transition-state theory on optB88-vdW//r2SCAN+rVV10 (no better than guessing on published processes) gives the initial uptake of RuO4 after the inhibitor 1,2,4-triazole (100 Pa; a full layer wherever it stays) on bare TiN(100) versus amorphous SiO2 with 4.1 OH per nm² (precursor at 10 Pa) (remark: r2SCAN+rVV10 missed its lab check on sticking probabilities; first steps on ideal surfaces, not a film's selectivity; one patch of a glass that a learned potential made; the limits are for a further step that takes 1 s or no time; the slab has a lower form; this approach missed its lab check on selectivity; uptake on TiN(100) is rough) a lower limit of log10 of the uptake rate on TiN(100) over that on SiO2 (150 °C) of -6.0, a lower limit of log10 of the uptake rate on TiN(100) over that on SiO2 (250 °C) of -4.7, a upper limit of log10 of the uptake rate on TiN(100) over that on SiO2 (150 °C) of 6.1 and a upper limit of log10 of the uptake rate on TiN(100) over that on SiO2 (250 °C) of 7.3. r2SCAN-D4//ωB97X-D3(BJ) predicts that the electron-induced dipolar dissociation of gaseous SF₃ into F⁻ and SF₂⁺ (remark: not checked against measurements) has a thermochemical threshold energy at 0 K of 9.36 eV. r2SCAN+rVV10//rev-vdW-DF2 predicts that the Mo₂N(001) slab (β phase, Mo/N termination) with Mo(HCl)(NH₂) adsorbed (remark: the same calculation in rev-vdW-DF2 missed its lab check; some starts fell apart, so it may be short-lived) has a formation energy (against Mo(s), HCl(g), NH3(g) and H2(g)) of -0.01 eV. HSE06-D3(BJ)//r2SCAN+rVV10 predicts that the reaction O-H* + MoO2(acac)2 → O-MoO(OH)(acac)2* (MoO2(acac)2 = bis(acetylacetonato)dioxomolybdenum) on amorphous MoO₃ with an OH density of 4.1 nm⁻², as a model of native Mo oxide (1.46 nm² cell) (remark: not checked against measurements; one patch of a glass that a learned potential made) has a reaction energy (from the separated reactants to the adsorbed products) of -0.63 eV. r2SCAN+rVV10 gives a 3-atom Cu cluster on monolayer MoSe2 (lowest flat-lying form) a shortest Cu-Cu distance within the cluster of 2.29 Å, a shortest distance to a surface Se atom of 2.31 Å, a net Bader charge on the cluster of 0.42 e, a net Hirshfeld spin moment on the cluster of 0.3 μB and an adhesion energy against the free cluster frozen in this shape (positive if bound) of 2.27 eV. DFT-r2SCAN predicts that an O vacancy in amorphous InGaZnO4 (cooled at 270 K/ps) (168-atom sample no. 1) (remark: a learned potential made the glass; not checked against measurements; corrected for the glass's own relaxation) has a long-range migration barrier from the deepest site (charge +2) of 1.52 eV. r2SCAN + T-matrix and Boltzmann transport gives the point defect Naᵢ in wurtzite aluminium nitride (charge +1, no free-carrier scattering, 1e20 defects/cm³) (remark: this method missed its lab check on dopants that give free carriers; the defect's scattering is probably a little low) a lattice thermal conductivity at 300 K (perpendicular to c) of 224 W/(m K) and a lattice thermal conductivity at 300 K (along c) of 198 W/(m K). r2SCAN+rVV10 predicts that hexafluoroacetylacetone (enol) adsorbed on amorphous SiO2 with 2.1 OSiMe3 and 2.1 OH per nm² (coverage 0.69 per nm², intact) (remark: one small patch, and a learned potential made the glass; the surface is metastable, as it has a lower form) has a shortest nonbonded distance from adsorbate H to surface O of 2.19 Å and a largest change in O-H bond length on adsorption of -0.012 Å. transition-state theory on optB88-vdW//r2SCAN+rVV10 predicts that HfCl4 adsorbed on a full inhibitor layer of butanal (bound by butanal + H* → C4H9O*; 3.0 per nm²), less one molecule per cell, on hydroxylated monoclinic ZrO2(-111), with 4.5 bridging OH per nm² (1.33 nm² cell) (remark: not checked against measurements; with estimated vibrations) has a Arrhenius activation energy of molecular desorption (250 °C) of 2.58 eV, a log10 of the rate constant of molecular desorption in s⁻¹ (150 °C) of -13.5, a log10 of the rate constant of molecular desorption in s⁻¹ (250 °C) of -7.6 and a log10 of the rate constant of molecular desorption in s⁻¹ (350 °C) of -3.6. harmonic transition-state theory on optB88-vdW//rev-vdW-DF2 predicts that the reaction Al(CH3CH(CH2)CH3)(Cp)* → Al(CH3CH(CH2)CH3)* + (Cp)* on Al-terminated θ-CuAl2(001) (remark: the same calculation in rev-vdW-DF2 missed its lab check on barriers; a bond is so stretched that an adsorbate may be little more than its pieces; the path may not begin at the reactant's pose; no saddle was found on the path) has a log10 of the forward rate constant in s⁻¹ (200 °C) of 13.0, a log10 of the forward rate constant in s⁻¹ (300 °C) of 13.1 and a log10 of the forward rate constant in s⁻¹ (400 °C) of 13.1. r2SCAN with a full core hole gives an O atom (neighbours Zn at 1.89 Å (which has 4 O), In at 2.06 Å (5 O), In at 2.14 Å (5 O), In at 2.52 Å (6 O); 3.4 Å from the defect) at an O vacancy (charge 0; the missing O was bonded to 2 In, 1 Ga and 1 Zn; nearest metals In at 1.5 Å, In at 1.7 Å, Ga at 2.3 Å, Zn at 2.9 Å and Ga at 3.4 Å) in amorphous oxide with a metal composition of In:Ga:Zn = 3:1:2 (remark: such values missed their lab check; a learned potential made the glass; includes a lasting rearrangement of the glass) a shift of the onset of the O K-edge absorption (relative to the same atom without the defect) of -0.10 eV and a shift of the centroid of the O K-edge absorption (relative to the same atom without the defect) of 0.33 eV. RPBE//rev-vdW-DF2 predicts that CH₂ dissociation to CH + H on Ir(111) with 7.8 preadsorbed CH per nm² (1.03 nm² cell) (remark: the clean surface's value is doubtful) has an energy of the transition state less that on the clean surface, both relative to the gas of 0.59 eV. transition-state theory on optB88-vdW//r2SCAN+rVV10 predicts that the reaction O-H* + WCl5 → O-WCl4* + HCl at a full inhibitor layer of acetylacetone (enol) (bound by Hacac + OH* → C5H7O2* + H2O; 3.6 per nm²) on amorphous Al₂O₃ film surface with an areal OH density of 7.2/nm² (1.11 nm² cell, gas at 10 Pa) (remark: not checked against measurements; a surface atom is drawn up, over an unknown barrier; an unconfirmed saddle; one patch of a glass that a learned potential made; the slab has a lower form; with estimated vibrations) has a log10 of the net rate per site in s⁻¹, ignoring competing reactions (250 °C) of -7.6, a log10 of the net rate per site in s⁻¹, ignoring competing reactions (400 °C) of -6.1 and a log10 of the net rate per site in s⁻¹, ignoring competing reactions (550 °C) of -5.1. ωB97M-V//ωB97X-D3(BJ) gives gaseous Mn(MeCp)⁺ (cation of: (methylcyclopentadienyl)manganese) a ground-state spin multiplicity of 6. rev-vdW-DF2 predicts that surface-bound CO on silicon-terminated CoSi₂(111) (remark: this method missed its lab check on binding energies) has a harmonic free energy of adsorption at 10 Pa (200 °C) of -0.35 eV, a harmonic free energy of adsorption at 10 Pa (300 °C) of -0.12 eV and a harmonic free energy of adsorption at 10 Pa (400 °C) of 0.12 eV. r2SCAN+rVV10//rev-vdW-DF2 predicts that the reaction CH2C(CH)O* + O* → CHC(CH)O* + OH* on Ru(10-15) (remark: the same calculation in rev-vdW-DF2 missed its lab check) has an activation barrier from the separately adsorbed reactants of 1.77 eV.